* CaIrSb (space group Pnma, no. 62): DFT-r2SCAN net magnetic moment μ 0.00 Bohr magnetons per atom
* Fe4ZnB4 (space group P-4m2, no. 115): DFT-r2SCAN bulk modulus B 207 GPa
* SiB2O5 (space group R32, no. 155): HSE06, on the structure from r2SCAN+rVV10, of the electrons alone, at long wavelengths n_HSE06 1.420, optical birefringence from the HSE06 hybrid functional 0.079
* TlGeBr2Cl (space group Cm, no. 8): PBE0 cell volume per atom 37.5 A^3/atom
* NbSbO4 (space group C2/c): DFT-HSE06 enthalpy of formation -2.14 eV/atom
* bismuth scandate (space group R3c, no. 161): DFT-r2SCAN enthalpy of formation -2.54 eV/atom
* ScTeCl (space group Pmmn): vdW-DF3-opt2 interlayer sliding barrier 1.10 meV/Å^2, sliding barrier ΔE_slide (larger value if there are two inequivalent gaps) 1.10 meV/Å^2
* LiZn2Cl5 (space group P2_1, no. 4): r2SCAN+rVV10 low-frequency dielectric constant 5.1
* tetragonal pentamolybdenum trisilicide (space group I4/mcm, no. 140): DFT-r2SCAN integrated solar absorptance A_sol of an optically flat surface 38 %, localised surface plasmon Q factor (−ε1/ε2) for 633 nm light 0.00, reflectance R at λ = 633 nm 55 %, absolute reflectance anisotropy between polarizations at 633 nm 5 points, second-largest principal plasma energy ħω_p as a fraction of the largest 1
* TiNiPt2 (space group P4/mmm): DFT-r2SCAN net magnetic moment μ 0.00 Bohr magnetons per atom
* mercury(II) bromide iodide (space group Cc, no. 9): r2SCAN+rVV10 cell volume per atom 36.4 A^3/atom
* thallium tricyanomethanide (space group R-3c, no. 167): DFT-r2SCAN low-frequency dielectric constant 9.0
* Cs3BAs2 (space group P2_1/c, no. 14): r2SCAN+rVV10 enthalpy of formation -0.53 eV/atom
* K3SbS4 (space group Fmm2): r2SCAN+rVV10 crystallographic density Dx 2.70 g/cm³, E_coh per atom 3.31 eV/atom
* chalcopyrite zinc tin arsenide: r2SCAN+rVV10 hole effective mass in the heaviest direction 0.37 mₑ, energy separation to the next band at the valence band maximum 0.00 eV, smallest splitting between the lowest and next conduction bands near the conduction band minimum 0.95 eV, minimum splitting between the top two valence bands near the VBM 0.00 eV, heavier-carrier mean m* 0.36 mₑ; vs experiment: hole mass 0.5 m_e (preliminary value)
* hafnium disulfide (space group Pnma, no. 62): r2SCAN+rVV10 cell volume per atom 17.6 A^3/atom
* RhAsS (space group P213): r2SCAN with spin-orbit coupling VB-edge spin splitting Δv from r2SCAN 57 meV, r2SCAN spin splitting at the conduction band minimum 24 meV, valley splitting at the valence band maximum (r2SCAN) 0.000 meV
* CaPtCd2 (space group Pnma): DFT-r2SCAN net magnetic moment μ 0.00 Bohr magnetons per atom
* TlAsF6 (space group R-3), gap: HSE06, wavelength: 589, thickness: 500: an independent-particle absorption spectrum (r2SCAN, shifted to HSE06's gap) Abbe value 49.7
* CaZr2N3 (space group Immm, no. 71): DFT-r2SCAN enthalpy of formation -1.80 eV/atom
* YAgSe2 (space group I4_1/amd, no. 141): DFT-HSE06 enthalpy of formation -1.39 eV/atom
* Na2Ag2I (space group R-3m, no. 166): r2SCAN+rVV10, for the best-conducting or the mean polarisation photon energy for an interband contribution of 1 to the imaginary permittivity (light polarized along the best-conducting direction or polarization-averaged) 0.60 eV, first plasmon energy Ep (best-conducting or mean polarisation) 2.94 eV
* orthorhombic MgB12C2: DFT-r2SCAN net magnetic moment μ 0.00 Bohr magnetons per atom
* diiridium phosphide (space group Fm-3m, no. 225): linear response in PBEsol λ 0.25
* NaZn2GaO4 (space group Pmn21): DFT-r2SCAN enthalpy of formation -1.84 eV/atom
* LiMoSe2 (space group P-1): DFT-r2SCAN DOS effective mass of electrons mde 0.85 mₑ, minimum directional electron effective mass 0.52 mₑ, effective electron mass mn* in the direction of largest mass 1.73 mₑ, CB to CB+1 separation ΔE at the CBM k-point 0.69 eV, hole DOS mass 4.80 mₑ, minimum eigenvalue of the hole effective-mass tensor 1.78 mₑ
* NaLiAs2 (space group P21/c): DFT-r2SCAN enthalpy of formation -0.54 eV/atom
* magnesium indium sulfide (space group I-4, no. 82): DFT-r2SCAN DOS effective mass of electrons mde 0.28 mₑ, minimum directional electron effective mass 0.28 mₑ, effective electron mass mn* in the direction of largest mass 0.30 mₑ, CB to CB+1 separation ΔE at the CBM k-point 1.42 eV, hole DOS mass 4.76 mₑ, minimum eigenvalue of the hole effective-mass tensor 1.49 mₑ
* Yb2InSn2 (space group Cmmm): DFT-r2SCAN calculated Eg 0.00 eV
* TlAcTe2 (space group P6_3/mmc, no. 194): DFT-HSE06 calculated Eg^dir 2.48 eV
* Cs2AuN3 (space group P4/mmm, no. 123): r2SCAN+rVV10 crystallographic density Dx 5.17 g/cm³, E_coh per atom 3.54 eV/atom
* L21 ScCu2Al: DFT-PBEsol ρph(300 K) along the most conductive axis 14.11 μΩ·cm, ratio of the largest to the smallest principal resistivity 1.00, resistivity of a square wire of width 8 nm at 300 K 22.9 μΩ·cm